At the HSE06 hybrid DFT level, an undercoordinated Si atom with three O neighbours near the interface in model 3 of SiO₂ on Si(001) (3.6 Å into the amorphous SiO2 from interface 2, total charge 0, reaction: Si• + H2S → Si-SH + H) (remark: one path at one site in one model; not checked against measurements) shows an Ea (forward) of 0.19 eV, an activation energy for the reverse reaction, Ea,r of 0.10 eV and a total-energy change from initial to final state of 0.09 eV.